Simulation summary

a single H₂O (molecular or dissociated into 2 OH) in a-GaZnO (Ga:Zn = 2:1) (at a site beside a void where it rests at charge 0 as a whole molecule, with O bonded to Zn at 2.05 Å) was studied in DD-PBE0 (remark: a learned potential made the glass; not checked against measurements, and a related check on crystals missed; one site in one model), where its ΔE(molecule → 2 OH) equals 0.22 eV.